{"compound": "InGa4P2Sb3", "space_group": "R3m, rhombohedral", "system": "at 2 GPa", "method": "GGA-PBEsol", "remark": "without LO-TO splitting", "maximum zone-center phonon frequency (no LO-TO splitting) [cm^-1]": 359}
{"compound": "LaCO3F", "space_group": "P-62m, hexagonal", "system": "+1.2% shear strain between [0001] and [11-20]", "method": "r²SCAN", "remark": "without LO-TO splitting", "maximum zone-center phonon frequency (no LO-TO splitting) [cm^-1]": 1467}
{"compound": "1T-niobium diselenide", "space_group": "P-3m1, trigonal", "system": "+1.8% shear strain between [11-20] and [0001]", "method": "vdW-DF-C09", "remark": "without LO-TO splitting", "maximum zone-center phonon frequency (no LO-TO splitting) [cm^-1]": 304}
{"compound": "zirconium disilicide (ZrSi2)", "space_group": "Cmcm, orthorhombic", "method": "PET-OMat-S (machine-learned potential)", "remark": "without LO-TO splitting", "maximum zone-center phonon frequency (no LO-TO splitting) [cm^-1]": 423}
{"compound": "MgHgZn2Te4", "space_group": "P3m1", "method": "r²SCAN", "remark": "without LO-TO splitting", "maximum zone-center phonon frequency (no LO-TO splitting) [cm^-1]": 273}
{"compound": "SrClI", "space_group": "P3m1", "method": "LDA", "remark": "without LO-TO splitting", "maximum zone-center phonon frequency (no LO-TO splitting) [cm^-1]": 197}
{"compound": "silver tungsten sulfide (Ag2WS4)", "space_group": "I-42m, tetragonal", "system": "+3% uniaxial strain along [100], other dimensions held", "method": "rVV10", "remark": "without LO-TO splitting", "maximum zone-center phonon frequency (no LO-TO splitting) [cm^-1]": 426}
{"compound": "B2PSb", "space_group": "R3m, rhombohedral", "system": "+1% uniaxial strain along [0001]", "method": "r²SCAN", "remark": "without LO-TO splitting", "maximum zone-center phonon frequency (no LO-TO splitting) [cm^-1]": 771}
{"compound": "SrCdS2O8", "space_group": "R-3, rhombohedral", "method": "r²SCAN+D4", "remark": "without LO-TO splitting", "maximum zone-center phonon frequency (no LO-TO splitting) [cm^-1]": 1176}
{"compound": "InGaAlP3", "space_group": "Pmm2", "method": "GGA-PBEsol", "remark": "without LO-TO splitting", "maximum zone-center phonon frequency (no LO-TO splitting) [cm^-1]": 437}
{"compound": "LiNbO3-type zinc metatitanate", "method": "r²SCAN", "remark": "without LO-TO splitting", "maximum zone-center phonon frequency (no LO-TO splitting) [cm^-1]": 783}
{"compound": "Hf2S", "space_group": "P63/mmc", "system": "-1.2% uniaxial strain along [11-20]", "method": "HSE06", "remark": "without LO-TO splitting", "maximum zone-center phonon frequency (no LO-TO splitting) [cm^-1]": 327}
{"compound": "SiGeO4", "space_group": "Cc, monoclinic", "system": "+1.6% biaxial strain in the (001) plane", "method": "r²SCAN", "remark": "without LO-TO splitting", "maximum zone-center phonon frequency (no LO-TO splitting) [cm^-1]": 1120}
{"compound": "MgCdHg3S5", "space_group": "R3m, rhombohedral", "method": "PET-OMat-S (machine-learned potential)", "remark": "without LO-TO splitting", "maximum zone-center phonon frequency (no LO-TO splitting) [cm^-1]": 338}
{"compound": "GeAsSe", "space_group": "Pnna, orthorhombic", "system": "+3% biaxial strain in the (001) plane", "method": "rVV10", "remark": "without LO-TO splitting", "maximum zone-center phonon frequency (no LO-TO splitting) [cm^-1]": 282}
{"compound": "Hf2Au3Cu", "space_group": "P4mm, tetragonal", "method": "MACE-MPA-0 (machine-learned potential)", "remark": "without LO-TO splitting", "maximum zone-center phonon frequency (no LO-TO splitting) [cm^-1]": 176}
{"compound": "In2Ga3As4P", "space_group": "I-4m2, tetragonal", "method": "r²SCAN", "remark": "without LO-TO splitting", "maximum zone-center phonon frequency (no LO-TO splitting) [cm^-1]": 333}
{"compound": "RaSr2Se3", "space_group": "P-3m1, trigonal", "system": "+2% biaxial strain in the (11-20) plane", "method": "GGA-PBEsol", "remark": "without LO-TO splitting", "maximum zone-center phonon frequency (no LO-TO splitting) [cm^-1]": 173}
{"compound": "Mg4Zn2S3Se3", "space_group": "P3m1", "system": "on the lattice of Cd4Zn2S3Se3", "method": "r²SCAN", "remark": "without LO-TO splitting", "maximum zone-center phonon frequency (no LO-TO splitting) [cm^-1]": 358}
{"compound": "Nb5Pt", "space_group": "C2/m", "method": "HSE06", "remark": "without LO-TO splitting", "maximum zone-center phonon frequency (no LO-TO splitting) [cm^-1]": 253}
{"compound": "CdY2Ag", "space_group": "P4/mmm, tetragonal", "system": "-2.4% biaxial strain in the (001) plane", "method": "GGA-PBEsol", "remark": "doubtful: differences from other cells or methods may come from unequal k-meshes, smearings or other settings; without LO-TO splitting", "maximum zone-center phonon frequency (no LO-TO splitting) [cm^-1]": 145}
{"compound": "NiPdAgIn", "space_group": "Pmmm", "method": "HSE06", "remark": "without LO-TO splitting", "maximum zone-center phonon frequency (no LO-TO splitting) [cm^-1]": 203}
{"compound": "Mg2CdS3", "space_group": "Cc, monoclinic", "system": "on the lattice of Mg2ZnS3", "method": "GGA-PBEsol", "remark": "without LO-TO splitting", "maximum zone-center phonon frequency (no LO-TO splitting) [cm^-1]": 400}
{"compound": "Rh2CoAl3", "space_group": "P4/mmm, tetragonal", "method": "HSE06", "remark": "without LO-TO splitting", "maximum zone-center phonon frequency (no LO-TO splitting) [cm^-1]": 398}
{"compound": "Cs4Sn3PbSb4", "space_group": "P3m1, trigonal", "system": "-0.8% biaxial strain in the (10-10) plane", "method": "SevenNet-0 (machine-learned potential)", "remark": "without LO-TO splitting", "maximum zone-center phonon frequency (no LO-TO splitting) [cm^-1]": 130}
{"compound": "Fe4Pd5", "space_group": "I4/mmm, tetragonal", "method": "r²SCAN", "remark": "without LO-TO splitting", "maximum zone-center phonon frequency (no LO-TO splitting) [cm^-1]": 232}
{"compound": "Zr2N2Te", "space_group": "P63/mmc, hexagonal", "system": "+2% biaxial strain in the (0001) plane", "method": "HSE06", "remark": "without LO-TO splitting", "maximum zone-center phonon frequency (no LO-TO splitting) [cm^-1]": 671}
{"compound": "Sr2AuN", "space_group": "R-3m, rhombohedral", "method": "GGA-PBEsol", "remark": "without LO-TO splitting", "maximum zone-center phonon frequency (no LO-TO splitting) [cm^-1]": 365}
{"compound": "CsAgF2", "space_group": "R-3m, rhombohedral", "method": "PET-MAD-S 1.6+D3(BJ) (machine-learned potential)", "remark": "without LO-TO splitting", "maximum zone-center phonon frequency (no LO-TO splitting) [cm^-1]": 493}
{"compound": "Mg3ZrSc2Pd6", "space_group": "Immm", "method": "r²SCAN", "remark": "without LO-TO splitting", "maximum zone-center phonon frequency (no LO-TO splitting) [cm^-1]": 273}
{"compound": "Rb2TeF4Br2", "space_group": "I4/mmm", "method": "vdW-DF3-opt2", "remark": "without LO-TO splitting", "maximum zone-center phonon frequency (no LO-TO splitting) [cm^-1]": 475}
{"compound": "Gd3AlC", "space_group": "Pm-3m, cubic", "method": "SevenNet-l3i5 (machine-learned potential)", "remark": "without LO-TO splitting", "maximum zone-center phonon frequency (no LO-TO splitting) [cm^-1]": 263}